Calculated properties

[HSE06 at r²SCAN's lattice] low quartz (silicon(IV) oxide), complex formed by Si-site C and Si-site As, charge +1, C1 symmetry: mean C–O distance (defect C to 3 O neighbours) = 1.277 angstrom